DFT results

Calculations on Na2NiH4 [I4/mmm, no. 139] with HSE (remark: doubtful) yield a Hill shear modulus of 26.05 GPa, a polycrystalline Young's modulus (Hill) of 63.80 GPa, an elastic constant C11 of 90.89 GPa, an elastic constant C12 of 22.76 GPa, a Voigt-Reuss-Hill Poisson ratio ν_VRH of 0.224 and a polycrystalline P-wave velocity of 5.256 km s⁻¹.

Calculations on MgIrRuFeC [Pmmm, no. 47] with GGA-PBEsol (remark: not the ground state) yield an electronic density of states near the Fermi level (within about 0.2 eV) of 0.805 states/eV per atom, a spin polarization near EF of -15.63 %, a Hill shear modulus of 120.8 GPa, a polycrystalline Young's modulus (Hill) of 305.1 GPa, a largest on-site spin moment of 1.476 μB and a Voigt-Reuss-Hill Poisson ratio ν_VRH of 0.262.

Calculations on Mg2Hg6S5Se3 [P3m1, no. 156] (-1.2% equibiaxial strain in (11-20)) with r²SCAN yield a volume per atom of 26.3 Å³/atom.

With r²SCAN, we obtain for Ga4N3P [R3m, no. 160] (at a pressure of 8 GPa) an electronic density of states near the Fermi level (within about 0.2 eV) of 0.048 states/eV per atom.

With PBEsol+DMFT, we obtain for CrSiO3 [Pmma, no. 51] (lattice parameters set to ZnSiO3 values) a largest long-lived d-shell local moment in the paramagnetic state of 3.888 μB and a highest instantaneous on-site magnetic moment of the d electrons of 3.942 μB.

With PET-OMat-S (machine-learned potential), we obtain for InAl4P4As [R3m] (remark: without LO-TO splitting) a top zone-centre optical mode of 448 1/cm.

Calculations on BaYCo2O5 [P4/mmm, no. 123] (antiferromagnetic order between adjacent (001) planes) with MGGAC yield an electronic density of states near the Fermi level (within about 0.2 eV) of 0.639 states/eV per atom and a largest on-site spin moment of 2.406 μB.

With SevenNet-l3i5 (machine-learned potential), we obtain for magnesium zirconate (MgZrO3) [Amm2, no. 38] a heat of formation of -2.70 eV/atom.